BaScCu8 [R3m], compare: mixture by PBE => band gap in PBE 0.00 eV